Calculated properties

Formula & Symmetry & Case & Functional & Remark & Calculated bandgap energy [eV] & expt. \\
\hline
Hf$_{2}$TiSiC$_{4}$ & P3m1 & P3m1 configuration, 30% heteroatomic pairs & DSH & - & 1.2 & - \\
TiMoN2 & P4/mmm & - & LDA & - & 0.0 & - \\
InAl$_{3}$BAs$_{5}$ & R3m & shear strain of +2.25% between the [11$\bar{2}$0] and [1$\bar{1}$00] directions & LDA & - & 0.0 & - \\
ScTlF$_{6}$ & R$\bar{3}$ & - & HSE06 & - & 6.1 & - \\
rock-salt YN & Fm$\bar{3}$m & -0.8% (110) biaxial strain & HSE06 & - & 1.0 & unstrained YN (Fm-3m): band gap 1.5 eV \\
Fe2CoPd9 & P4/mmm & +6.75% shear strain between [001] and [100] & PBEsol & - & 0.0 & - \\
SbFeO3 & R3c & - & AM05 & not the ground state & 0.0 & - \\
TiTaPt$_{2}$AlCu$_{3}$ & Pmm2 & - & HSE06 & - & 0.0 & - \\